Calculated properties

## Sr$_2$Cu$_3$InSn$_4$ (P$\bar{4}$m2), point defect Zn$_{Cu}$ (5-fold site), 1 of 12 replaced
HSE06 hybrid DFT results
substitution energy: -0.01 eV

## ScCuSe$_2$ (P3m1), (11$\bar{2}$0)-oriented surface, 3.9 Å thick film
HSE06 hybrid DFT results
electron affinity: 3.51 eV